Crystal, Space group, System, Functional, Remark, ¹³C Fermi contact term a [MHz], Anisotropic ¹³C HFC A_aniso (A∥ = A_iso + 2A_aniso) [MHz], net spin within the atom's Voronoi cell [electrons]
C, Fd-3m, "vacancy of C next to a vacancy of C, charge +1, spin 1/2, about Cs symmetry, nucleus: C with 4 C at 1.54 to 1.56 Å, 2.43 Å from the atom with the most spin, mean of 2 alike, the lower in isotropic coupling's size of 2 such", PBEsol on HSE06 geometries, may be spin-contaminated, 12.7, 1.90, 0.015
4H-SiC, P63mc, "P on Si's site next to interstitial O, 4H polytype, charge 0, spin 1/2, on the hexagonal site of Si, about Cs symmetry, nucleus: C with 1 P at 1.81 Å and 3 Si at 1.90 Å, 1.81 Å from the atom with the most spin, mean of 2 alike", PBEsol on HSE06 geometries, this charge is never the stable one, 50.7, 2.97, 0.051